First-principles data

HfO2 in P42/nmc, interstitial Li
functional: DFT-r2SCAN
remark: may be far off, from a poor partition
Bader charge of the Li atom in charge state +1: 0.87 e